NbCo3Si2 [P4/mmm]; PBEsol+DMFT; highest long-lived on-site d-electron moment in the paramagnetic (PM) phase 0.216 μ_B; max. d-shell μ<sub>inst</sub> 1.722 μ_B; m*/m<sub>band</sub> 1.444
HgSeSnTe [No. 186]; vdW-DF (remark: doubtful: it includes the strain energy of another functional's geometry); ΔE<sub>f</sub> -0.15 eV per atom